amorphous SiO2 with 2.1 OSiMe3 and 2.1 OH per nm², C atom (in C2H4O2; bonded to 2 O and C, and to C of the surface) of reacted acetic acid (turned into C3H7O2 (with CH3 from the slab, on Si)), coverage 0.69 per nm² by HSE06 ΔSCF on r²SCAN+rVV10 geometries (remark: not checked against measurements; one small patch, and a learned potential made the glass; the surface is metastable, as it has a lower form; other products may be lower) -> BE(C 1s) − BE(C 1s, C bonded to 2 O and C in AcOH gas) -2.65 eV